* BaRhBi (010) surface (space group C2/m), slab: large: BEEF-vdW, on RPBE's structures C adsorption energy (BEEF-vdW) 2.08 eV
* Ca2ZrSi4O12 (space group P2_1/m): r²SCAN G 48 GPa, Young's modulus E 123 GPa
* Sc2In4O9 (space group P-3c1), interstitial Cu: a hydrogen-like model (on r2SCAN's band mass) (remark: a hydrogen-like estimate) donor transition level below the conduction band minimum 0.02 eV
* calcium orthogermanate (Ca2GeO4) (space group Fd-3m): r2SCAN+rVV10 magnetic moment 0.00 μB per atom